First-principles data

crystal  symmetry  expt.  functional  remark  result
Ta4Sr5O15  P-3c1  Ta4Sr5O15 (P-3m1): static permittivity 41 (ceramic, at 5.99 GHz)  r²SCAN  -  static dielectric constant 34
PbBi2Nb2O9  Cmc21  -  r²SCAN  -  largest longitudinal e 7.41 C/m²; largest longitudinal d 166 pC/N; largest shear d 390 pC/N; size of hydrostatic d 52.1 pC/N; largest longitudinal g 92.2 mV m/N; largest thickness coupling k2 53.5 %
Rb3PS4 (rubidium tetrathiophosphate)  Pnma  -  r²SCAN+rVV10 and r²SCAN  -  electron Frohlich coupling 3.63; electron polaron binding 77 meV; electron polaron mass 1.8 m_e; hole Frohlich coupling 6.15; mean longitudinal polar phonon 20 meV
Ga2Ru  Fddd  -  r²SCAN  may be too low, without LO-TO splitting  highest phonon frequency 292 cm-1